First-principles data

Calculations on a 6-atom Al cluster on bare TiN(111), ending in Ti (lowest form found, unreacted with the surface) with PBEsol (remark: the same calculation in r2SCAN+rVV10 missed its lab check; includes a change of the slab's own moment; a larger cell may hold a lower, longer shape; the slab's magnetism may be an artefact) yield a detachment energy of one atom to an isolated adatom of 1.01 eV.

With r2SCAN+rVV10, we obtain for Pt_n (n = 4) on O-precovered Ru(0001) (¼ ML O in hcp hollows, 2×2 periodicity) (most favorable adsorption geometry found, cluster unreacted with the surface) (remark: this method missed its lab check; a larger cell may hold a lower, longer shape; rests on an intact structure that is metastable against reacting with the surface; the program warned about an electronic state; the slab's magnetism may be an artefact) a detachment energy of one atom to an isolated adatom of 0.51 eV.

Calculations on a supported Cu_3 cluster on bare GaAs(110) (most favorable adsorption geometry found, cluster unreacted with the surface) with rev-vdW-DF2 (remark: the same calculation in r2SCAN+rVV10 missed its lab check; an atom lies within the surface) yield a detachment energy of one atom to an isolated adatom of 0.44 eV.

Calculations on a 5-atom Au cluster on bare ZrN(100) (lowest form found, unreacted with the surface) with RPBE (remark: the same calculation in r2SCAN+rVV10 missed its lab check; a larger cell may hold a lower, longer shape; the program warned about an electronic state) yield a detachment energy of one atom to an isolated adatom of -0.02 eV.

Calculations on a 4-atom Cu cluster on monolayer WSe2 (lowest form found, unreacted with the surface) with r2SCAN+rVV10 (remark: this method missed its lab check; the program warned about an electronic state) yield a detachment energy of one atom to an isolated adatom of 1.50 eV.

With rev-vdW-DF2, we obtain for a 6-atom Au cluster on CH3-terminated Si(111), with one CH3 per top-layer Si atom (most favorable adsorption geometry found, cluster unreacted with the surface) (remark: the same calculation in r2SCAN+rVV10 missed its lab check; may include a change of the surface itself; a larger cell may hold a lower, longer shape) a detachment energy of one atom to an isolated adatom of 2.64 eV.

With RPBE, we obtain for a supported Ru_4 cluster on bare TiC(100) (most favorable adsorption geometry found, cluster unreacted with the surface) (remark: the same calculation in r2SCAN+rVV10 missed its lab check; a much lower form may have been missed; rests on an intact structure that is metastable against reacting with the surface) a detachment energy of one atom to an isolated adatom of 2.33 eV.

With r2SCAN+rVV10, we obtain for cluster of 5 Mo atoms on Ir(111) (most favorable adsorption geometry found, cluster unreacted with the surface) (remark: this method missed its lab check; rests on an intact structure that is metastable against reacting with the surface) a detachment energy of one atom to an isolated adatom of 0.61 eV.

With rev-vdW-DF2, we obtain for Zn_3 cluster on the clean α-Al2O3(0001) surface (most favorable adsorption geometry found, cluster unreacted with the surface) (remark: the same calculation in r2SCAN+rVV10 missed its lab check; may include a change of the surface itself; the flat form isn't level) a detachment energy of one atom to an isolated adatom of 0.23 eV.

Calculations on a 6-atom ruthenium cluster supported on β-Si3N4(10-10) bearing 4.5 NH2 and 4.5 NH per square nanometre (most favorable adsorption geometry found, cluster unreacted with the surface) with rev-vdW-DF2 (remark: the same calculation in r2SCAN+rVV10 missed its lab check; may include a change of the surface itself; an atom lies within the surface; rests on an intact structure that is metastable against reacting with the surface) yield a detachment energy of one atom to an isolated adatom of 3.31 eV.

Calculations on Ni_4 adsorbed on pristine β-Mo2N(001) (most favorable adsorption geometry found, cluster unreacted with the surface) with PBEsol (remark: the same calculation in r2SCAN+rVV10 missed its lab check; rests on an intact structure that is metastable against reacting with the surface) yield a detachment energy of one atom to an isolated adatom of 0.24 eV.

Calculations on a 6-atom Ru cluster on bare θ-TaN(0001), ending in Ta (lowest form found, unreacted with the surface) with r2SCAN+rVV10 (remark: this method missed its lab check; a larger cell may hold a lower, longer shape; the program warned about an electronic state; the slab's magnetism may be an artefact) yield a detachment energy of one atom to an isolated adatom of 0.00 eV and a binding energy relative to separate adsorbed clusters of 4 and 2 atoms (positive if bound) of 0.18 eV.

Calculations on Ru4 adsorbed on NH2-terminated α-cristobalite SiO2(101) with 4.9 groups per nm² (most favorable adsorption geometry found, cluster unreacted with the surface) with PBEsol (remark: the same calculation in r2SCAN+rVV10 missed its lab check; may include a change of the surface itself; an atom lies within the surface; includes the cost of raising sunken adatoms to the surface; rests on an intact structure that is metastable against reacting with the surface; the surface is metastable, as it has a lower form; the flat form isn't level) yield a detachment energy of one atom to an isolated adatom of 2.74 eV.

With PBEsol, we obtain for cluster of 6 Cu atoms on Ti(0001) (most favorable adsorption geometry found, cluster unreacted with the surface) (remark: the same calculation in r2SCAN+rVV10 missed its lab check; a larger cell may hold a lower, longer shape; the program warned about an electronic state; the slab's magnetism may be an artefact) a detachment energy of one atom to an isolated adatom of 0.28 eV.

With r2SCAN+rVV10, we obtain for a 5-atom Bi cluster on W(110) (lowest form found, unreacted with the surface) (remark: this method missed its lab check; a larger cell may hold a lower, longer shape) a detachment energy of one atom to an isolated adatom of 0.05 eV.

Calculations on Cu_6 on bare Ge(100)-p(2×2) featuring buckled surface dimers, no passivation (most favorable adsorption geometry found, cluster unreacted with the surface) with rev-vdW-DF2 (remark: the same calculation in r2SCAN+rVV10 missed its lab check; an atom lies within the surface; may include a change of the surface itself; includes the cost of raising sunken adatoms to the surface) yield a detachment energy of one atom to an isolated adatom of 0.54 eV.

With RPBE, we obtain for silver cluster (n = 5) on a bare WC(0001) substrate with an tungsten-terminated surface (most favorable adsorption geometry found, cluster unreacted with the surface) (remark: the same calculation in r2SCAN+rVV10 missed its lab check; a larger cell may hold a lower, longer shape) a detachment energy of one atom to an isolated adatom of 0.04 eV.

With r2SCAN+rVV10, we obtain for a 6-atom Au cluster on graphene (lowest form found, unreacted with the surface) (remark: this method missed its lab check; a larger cell may hold a lower, longer shape) a detachment energy of one atom to an isolated adatom of 3.10 eV.

With PBEsol, we obtain for Cu_5 cluster on the clean α-MoO3(010) surface (most favorable adsorption geometry found, cluster unreacted with the surface) (remark: the same calculation in r2SCAN+rVV10 missed its lab check; may include a change of the surface itself; an atom lies within the surface) a detachment energy of one atom to an isolated adatom of -0.43 eV.

With PBEsol, we obtain for Co_3 on single-layer MoSe2 (most favorable adsorption geometry found, cluster unreacted with the surface) (remark: the same calculation in r2SCAN+rVV10 missed its lab check; an atom lies within the surface; rests on an intact structure that is metastable against reacting with the surface; the flat form isn't level) a detachment energy of one atom to an isolated adatom of 0.55 eV.

Calculations on a 4-atom W cluster on Ag(111) (lowest form found, unreacted with the surface) with PBEsol (remark: the same calculation in r2SCAN+rVV10 missed its lab check; rests on an intact structure that is metastable against reacting with the surface) yield a detachment energy of one atom to an isolated adatom of 3.88 eV.

With PBEsol, we obtain for a supported Mo_3 cluster on bare RuO2(110) (most favorable adsorption geometry found, cluster unreacted with the surface) (remark: the same calculation in r2SCAN+rVV10 missed its lab check; includes a change of the slab's own moment; a much lower form may have been missed; rests on an intact structure that is metastable against reacting with the surface; the slab's magnetism may be an artefact) a detachment energy of one atom to an isolated adatom of 2.50 eV.

With PBEsol, we obtain for Ta_3 on single-layer MoS2 (most favorable adsorption geometry found, cluster unreacted with the surface) (remark: the same calculation in r2SCAN+rVV10 missed its lab check; a much lower form may have been missed; rests on an intact structure that is metastable against reacting with the surface) a detachment energy of one atom to an isolated adatom of 4.84 eV.

Calculations on a 4-atom Cu cluster on bare Si0.5Ge0.5(100), with buckled dimers (p(2×2)) (most favorable adsorption geometry found, cluster unreacted with the surface) with r2SCAN+rVV10 (remark: this method missed its lab check; may include a change of the surface itself; an atom lies within the surface) yield a detachment energy of one atom to an isolated adatom of 0.57 eV.

Calculations on a supported Au_6 cluster on bare MgO(100) (most favorable adsorption geometry found, cluster unreacted with the surface) with PBEsol (remark: the same calculation in r2SCAN+rVV10 missed its lab check; a larger cell may hold a lower, longer shape; the program warned about an electronic state) yield a detachment energy of one atom to an isolated adatom of 2.42 eV.

With PBEsol, we obtain for a 3-atom Cu cluster on bare bixbyite In2O3(111) (most favorable adsorption geometry found, cluster unreacted with the surface) (remark: the same calculation in r2SCAN+rVV10 missed its lab check; rests on an intact structure that is metastable against reacting with the surface) a detachment energy of one atom to an isolated adatom of 0.50 eV.

With r2SCAN+rVV10, we obtain for a supported Ta_4 cluster on 1L HfS2 (1T polytype) (most favorable adsorption geometry found, cluster unreacted with the surface) (remark: this method missed its lab check; a much lower form may have been missed; rests on an intact structure that is metastable against reacting with the surface) a detachment energy of one atom to an isolated adatom of 1.51 eV.

With RPBE, we obtain for cluster of 4 Ta atoms on Cu(111) (most favorable adsorption geometry found, cluster unreacted with the surface) (remark: the same calculation in r2SCAN+rVV10 missed its lab check; rests on an intact structure that is metastable against reacting with the surface) a detachment energy of one atom to an isolated adatom of 2.84 eV.

With rev-vdW-DF2, we obtain for a supported Rh3 cluster on the bare (10-10) facet of ZnO in the wurtzite (B4) structure (most favorable adsorption geometry found, cluster unreacted with the surface) (remark: the same calculation in r2SCAN+rVV10 missed its lab check; rests on an intact structure that is metastable against reacting with the surface) a detachment energy of one atom to an isolated adatom of 1.97 eV.